First-principles data

According to ωB97X-D3(BJ), the ligand redistribution RuCl₂(CO)₃(g) + Zn(C₂H₅)₂(g) → Ru(C₂H₅)Cl(CO)₃(g) + Zn(C₂H₅)Cl(g) has a change in entropy from reactants to products at 298 K and 1 bar of -23.8 J/(mol K) and a reaction zero-point energy change ΔE_ZPE of 2.9 kJ/mol. At the DFT-HSE06 level, Oᵢ–Si_C in 4H-SiC [No. 186] (4H polytype, charge -1, spin 1/2, on the hexagonal site of C, about Cs symmetry, nucleus: Si with 1 O at 1.82 Å, 3 C at 1.89 to 1.90 Å and 1 Si at 2.24 Å, 2.24 Å from the atom with the most spin) (remark: this charge is never the stable one; the isotropic part lacks core polarization) shows a ²⁹Si isotropic hyperfine coupling constant of -68.8 MHz and a ²⁹Si anisotropic HFCC A_aniso (A∥ = A_iso + 2A_aniso) of -22.4 MHz. At the r²SCAN+rVV10 level, bare m-HfO₂(-111) with adsorbed NH (not dissociated, surface concentration 0.76E14 cm-2) shows a substrate deformation energy E_def,sub of 0.59 eV, an adsorbate distortion energy of 0.01 eV, an adsorbate-surface interaction energy relative to the deformed fragments of -2.98 eV, a nonlocal dispersion component of E_ads of -0.14 eV, a ΔE_ZPE on adsorption of 0.22 eV and an ω_max of the adsorbate (harmonic) of 3476 cm⁻¹. At the optB88-vdW//rev-vdW-DF2 level, Al(CH3)2Cp adsorbed on Al-terminated Ni2Al3(10-11) (remark: the same calculation in rev-vdW-DF2 missed its lab check on binding energies; an adsorbate's ring lies on the surface, and has nearly left its metal) shows an adsorption Gibbs free energy ΔG_ads(T, p) at T = 200 °C and p = 10 Pa, harmonic approximation of -0.42 eV, an adsorption Gibbs free energy ΔG_ads(T, p) at T = 300 °C and p = 10 Pa, harmonic approximation of -0.09 eV and an adsorption Gibbs free energy ΔG_ads(T, p) at T = 400 °C and p = 10 Pa, harmonic approximation of 0.24 eV. According to RPBE//rev-vdW-DF2, SiHI* dissociation to SiI* + H* over Si-terminated HfSi(210) (lattice constants b < c < a) (remark: not checked against measurements) has a reaction energy E_rxn, non-interacting separate adsorbates of 0.24 eV. At the r²SCAN+rVV10 level, polar Pca2₁ HfO₂ containing Er on 6.25% of cation sites together with compensating O-site vacancies on 1.56% of O sites ((111) epitaxial film, +2% biaxial strain, alloy modeled by one Hf₃₀Er₂O₆₃ SQS) shows an average anion off-centring along the polar direction, relative to the fluorite sites of 0.249 angstrom and an average biaxial film stress σf (compressive negative) of 6.6 GPa. At the harmonic transition-state theory on optB88-vdW//rev-vdW-DF2 level, the elementary step H₂O₂* → OOH* + H* on the Ir(111) surface precovered by 2.5 Me-amd nm⁻² (1.61 nm² cell, Me-amd: N,N'-dimethylacetamidinate) (remark: the same calculation in rev-vdW-DF2 missed its lab check on clean surfaces' barriers; any barrier to entering the layer is left out) shows a log10 γ (reaction probability per gas-phase collision with the surface, no blocking by the layer, 300 °C) of 0.0. At the rev-vdW-DF2 level, W replacing Ti at the bilayer graphene/C54 TiSi₂(001) coincidence interface (1 solute/0.59 nm², 1:4 surface cells, twisted by 0.1°, graphene strained by -2.8% and -3.4% in plane, shortest axis a and longest c) (remark: the same calculation in r2SCAN missed its lab check; an idealized interface, with no sites tried inside the graphene; the fracture surfaces are metastable) shows a Rice-Wang embrittlement energy per solute atom, signed negative for embrittlers and positive for cohesion enhancers, solute ending up on the TiSi₂ fracture surface of -0.12 eV. At the ωB97X-D3(BJ) level, the first-order saddle point on the gas-phase ligand-exchange pathway from Ta(CH₃)₃Cl₂ + Ga(CH₃)₃ to Ta(CH₃)₄Cl + Ga(CH₃)₂Cl (singlet PES, step 1/2) shows a magnitude of the imaginary vibrational frequency of 15 cm⁻¹ and a Hirshfeld charge of the first reactant fragment of 0.15 e. At the DD-r²SCAN level, Sc on Y's site in cubic Y2O3 [Ia-3] (in its lowest form at each charge) (remark: not checked against measurements) shows a ΔV_rel (q = +1, EF = EV) of -5.8 Å^3 and a relaxation volume of the defect with charge +1, electron chemical potential at the CBM of -1.1 Å^3. According to r²SCAN+rVV10, an Al atom (bonded to 3 I, and to O of the surface) of intact adsorbed AlI3 on OH-terminated α-cristobalite SiO₂(101) bearing 4.9 single Si–OH groups per square nanometer (adsorbate coverage of 0.61 per nm²) has a shortest Al–I bond length of 2.50 angstrom, a length of the longest aluminum–iodine bond of 2.54 angstrom, an interatomic distance of the Al-O bond (adsorbate to substrate) of 1.86 angstrom and a vertical offset Δz from the highest non-H atom of the pre-adsorption surface of 1.7 angstrom. At the DFT-HSE06 level, interstitial H (charge 0; as H on metal; nearest metals In at 2.3 Å, Ga at 2.3 Å, In at 2.4 Å, Ga at 2.4 Å and Ga at 2.9 Å) in amorphous mixed oxide of indium, gallium and zinc in the atomic proportions 2:2:1 (remark: not checked against measurements; a learned potential made the glass) shows a negative-U indicator E(q) − [E(q+1) + E(q−1)]/2, positive if this form is never stable, counting only the hydride at -1 of 2.34 eV. At the DFT-r2SCAN level, an H atom (neighbours In at 1.83 Å (which has 4 O), In at 2.37 Å (5 O); nearest O at 2.59 and 2.63 Å) at an O vacancy holding one H (charge -1; as H on metal; the missing O was bonded to 4 In; nearest metals In at 2.0 Å, In at 2.2 Å, In at 2.4 Å, In at 2.6 Å and Ga at 3.4 Å) in amorphous In-Ga oxide (In:Ga = 2:1) (remark: such values missed their lab check, which had only other elements; a learned potential made the glass; it may ionize in a larger cell; metals trap two of the electrons, and in HSE06 such forms are almost never as stable as charge +1; includes a lasting rearrangement of the glass) shows a ²H quadrupole coupling constant C_Q of 0.051 MHz and a quadrupolar asymmetry of 0.17. According to HSE06-D3(BJ)//r²SCAN+rVV10, the etch step (*N)2(*NH)Si(OH) + HF(g) + NH3(g) → (*N)(*NH)SiF(OH) + *NH + NH3(g) (HF breaking the Si-N back bond (to *N), with NH3 as the proton's relay) on β-Si₃N₄(0001) (OH: 6.0 nm⁻², NH: 6.0 nm⁻²) (cell area 1.50 nm²) (remark: not checked against measurements; the surface is metastable, as it has a lower form) has an E(separated products) − E(separated reactants) of 0.06 eV, an energy of the separated products relative to the separated reactants for the best site found of -0.16 eV and an energy change on forming the adsorbed products from the separated reactants of -0.29 eV. According to PBEsol on HSE06 geometries, Zn_Ga–Mg_Ga in monoclinic Ga₂O₃ (charge 0, spin 1, on the Ga site with 4 O at a mean 1.84 Å and the Ga site with 6 O at a mean 2.00 Å, about C1 symmetry, nucleus: O with 3 Ga at 1.86 to 2.00 Å, 2.49 Å from the atom with the most spin) (remark: the ground state is unsure) has an isotropic hyperfine parameter a for ¹⁷O of -12.5 MHz, a ¹⁷O anisotropic hfi parameter (A∥ − a)/2 of -15.0 MHz, a ¹⁷O NQCC of 2.53 MHz and a Voronoi spin population of the atom of 0.186 electrons. According to r²SCAN-D4/SMD//B3LYP-D4, the splitting of the BF₂-OSi(OH)₃ cluster (borosilicate glass model) at its B-O linkage by HF with H₃O⁺ participation in aqueous medium (associative reaction path, 1 M etchant as a preformed complex, 3 added explicit waters) (remark: this method missed its lab check; rough, as its top isn't a saddle) has a log10 of the reaction rate per bond in 1/s from the Eyring equation at 25 °C with the preassociated etchant complex at 1 M of 0.8. According to G0W0@ωB97X-D3(BJ)//ωB97X-D3(BJ), gaseous TaCl4(OEt) (name: tetrachloro(ethoxo)tantalum) (remark: not checked against measurements) has an IE of occupied level 19, numbered from the top with degenerate levels merged of 24.4 eV, an IE of occupied level 20, numbered from the top with degenerate levels merged of 24.7 eV, an IE of occupied level 21, numbered from the top with degenerate levels merged of 24.9 eV, an IE of occupied level 22, numbered from the top with degenerate levels merged of 25.2 eV and an IE of occupied level 23, numbered from the top with degenerate levels merged of 31.7 eV. At the DFT-HSE06 level, the point defect W_Li in trigonal LiNbO₃ (Δμi = 0 for all elements, relative to the elemental phases) (remark: an unsure finite-size correction; a hybrid suits this metal reservoir poorly; not checked against measurements) shows a midgap formation energy of -1.76 eV. At the ωB97M-V with measured sublimation enthalpies and rev-vdW-DF2's formation energy of the solid level, the reaction of Ti(C₆H₆)₂(g) with SiH₄(g) to give TiSi(s), 2 C₆H₆(g) and 2 H₂(g) (remark: this method missed its lab check) shows a ΔrH(298 K) of -2.53 eV. At the HISS level, near-interface O interstitial in HfO₂/Si(001) (HfO₂ on the lower Si(001) face, interface 2, 0.9 Å into the Si, bonded to 2 Si for q = 0, to 2 Si for q = -2) (remark: one site in one model; one charge is only metastable; the defect moves or rebonds away from this site; the same calculation in HSE06 missed its lab check) shows a (0/-2) charge transition level above the Si VBM of 1.86 eV. At the (RPA+rSE)@PBEsol//r²SCAN+rVV10 level, the reaction O(surface) + 2 HCl(g) → 2 Cl(surface) + H2O(g) on initially clean α-Al₂O₃(1-102) after 1:2 replacement of oxygen by chlorine (0.8 O nm⁻² replaced) (1.22 nm² supercell) (remark: not checked against measurements) shows a mean ΔE_rxn from zero up to this coverage of -0.96 eV. At the HSE06 on r²SCAN geometries level, a Zn atom (bonded to 4 O; 3.63 Å from the defect) at an O vacancy holding one H (charge -1; as H on metal; the missing O was bonded to 1 Ga and 3 Zn; nearest metals Ga at 1.8 Å, Zn at 2.6 Å, Zn at 2.6 Å, Zn at 2.7 Å and Ga at 2.8 Å) in amorphous Ga-Zn-O with Ga:Zn = 1:1 (remark: such values missed their lab check; a learned potential made the glass; metals trap two of the electrons; includes a lasting rearrangement of the glass) shows a ⁶⁷Zn NQCC (C_Q) of -15.1 MHz. According to transition-state theory on r²SCAN+rVV10, the etch step *AsH + HF(g) → F (on 1 Ga) + *AsH-H (HF splitting its H-F bond; once the site has reacted with 1 HF) on bare (110)-oriented In₀.₅Ga₀.₅As substrate (cell area 1.46 nm²) (remark: not checked against measurements; a lower path may exist; the alloy is an ordered stand-in) has a log10 of the elementary-step rate per free surface site in s⁻¹ from the gas at p = 1 Torr and T = 250 °C of 0.4, a log10 of the elementary-step rate per free surface site in s⁻¹ from the gas at p = 1 Torr and T = 600 °C of 2.0, a log10 of the elementary-step rate constant in s⁻¹ from the adsorbed state at T = 25 °C of -10.4, a log10 of the elementary-step rate constant in s⁻¹ from the adsorbed state at T = 250 °C of 0.5 and a log10 of the elementary-step rate constant in s⁻¹ from the adsorbed state at T = 600 °C of 6.3. According to DFT-HSE06, an N atom (bonded to 1 H at 1.01 Å and 3 Ga at 1.95 to 1.97 Å; bonded to the added H; 6.2 Å into the GaN from the interface at the N face (000-1) of GaN) at interstitial H (charge +1; 5.2 Å into the GaN from the interface at the N face (000-1) of GaN) in a stack of Si₃N₄ on the polar planes of GaN (remark: one small model of the interface) has a q_IAO(N) in the ground state of -0.79 e.